{"formula": "CsBiSe₂", "sg": "R3̄m, no. 166", "case": "in the unit cell of TlBiSe₂", "xc": "DFT (PBEsol)", "effective mass of electrons [mₑ]": 0.16}
{"formula": "O3-NaRhO2", "sg": "R-3m", "case": "-4.5% biaxial strain in the (0001) plane, other dimensions held", "xc": "WC", "effective mass of electrons [mₑ]": 0.76}
{"formula": "LiScS₂", "sg": "R3̄m, no. 166", "case": "under 2 GPa pressure", "xc": "MS2", "effective mass of electrons [mₑ]": 0.52}
{"formula": "alpha-Li₂O", "xc": "GLLB-SC", "remark": "doubtful", "effective mass of electrons [mₑ]": 0.82}
{"formula": "BN", "sg": "Fmm2, no. 42", "case": "under 1 GPa pressure", "xc": "r2SCAN meta-GGA", "effective mass of electrons [mₑ]": 0.46}
{"formula": "GaAlN2", "sg": "P3m1", "case": "on the lattice of InAlN2", "xc": "revTPSS", "effective mass of electrons [mₑ]": 0.14}
{"formula": "GaAl₂P₂N", "sg": "I4̄m2, no. 119", "xc": "PBEsol+D3(BJ)", "effective mass of electrons [mₑ]": 0.12}
{"formula": "AlN", "xc": "TPSS", "effective mass of electrons [mₑ]": 0.29}
{"formula": "CaF2", "sg": "Fm-3m", "case": "-0.5% biaxial strain in the (001) plane", "xc": "DFT (PBE)", "effective mass of electrons [mₑ]": 0.56}
{"formula": "ordered Cd₀.₅Mg₀.₅Te", "sg": "R3m, no. 160", "xc": "DFT (PBEsol)", "effective mass of electrons [mₑ]": 0.11}
{"formula": "TiSiC₂", "sg": "P4̄m2, no. 115", "case": "-2% biaxial strain parallel to (110)", "xc": "rSCAN", "effective mass of electrons [mₑ]": 0.53}
{"formula": "PbCl₂", "sg": "Fm3̄m, no. 225", "case": "in the unit cell of BaCl₂", "xc": "rSCAN", "effective mass of electrons [mₑ]": 0.54}
{"formula": "AlBNP", "sg": "P3m1, no. 156", "case": "uniaxial [112̄0] strain of +1%, laterally clamped", "xc": "DFT-LDA", "effective mass of electrons [mₑ]": 0.43}
{"formula": "BeTe", "sg": "F-43m", "xc": "PW91", "effective mass of electrons [mₑ]": 0.37}
{"formula": "InP", "case": "-1.5% biaxial strain parallel to (001)", "measured": "unstrained InP (zincblende, F-43m): electron mass = 0.077 m_e (300 K)", "xc": "GLLB-SC", "effective mass of electrons [mₑ]": 0.09}
{"formula": "rock-salt CaSe", "xc": "PBEsol+D3", "effective mass of electrons [mₑ]": 0.35}